Calculated properties

## amorphous InGaZnO4 of low density (4.75 g/cm³), O atom (neighbours Ga at 1.83 Å (which has 3 O), In at 2.03 Å (5 O), Zn at 2.10 Å (4 O); 3.14 Å from the defect) at an O vacancy (charge 0; the missing O was bonded to 1 In, 1 Ga and 1 Zn; nearest metals In at 1.6 Å, Ga at 1.7 Å, Zn at 1.8 Å, In at 3.7 Å and Zn at 4.0 Å)
HSE06 on r²SCAN geometries results
remark: such values missed their lab check; a learned potential made the glass
electric quadrupole coupling constant C_Q of the O-17 nucleus: -5.23 MHz
EFG asymmetry parameter η: 0.59